First-principles data

rhombohedral aluminium fluoride, point defect Cu<sub>i</sub>
functional: HSE06
d<sub>NN</sub>(Cu–F) at q = +2: 1.94 Å
d<sub>NN</sub>(Cu–F) at q = +1: 2.08 Å
d<sub>NN</sub>(Cu–F) at q = 0: 2.25 Å
d<sub>NN</sub>(Cu–F) at q = -1: 2.29 Å

orthorhombic yttrium trifluoride, point defect Cu<sub>Y</sub>
functional: HSE06
remark: this charge state isn't settled
d<sub>NN</sub>(Cu–F) at q = +4: 1.87 Å
off-center distance of the Cu dopant, charge state +4: 0.79 Å
d<sub>NN</sub>(Cu–F) at q = +1: 1.83 Å
off-center distance of the Cu dopant, charge state +1: 0.61 Å
d<sub>NN</sub>(Cu–F) at q = 0: 1.84 Å
off-center distance of the Cu dopant, charge state 0: 0.56 Å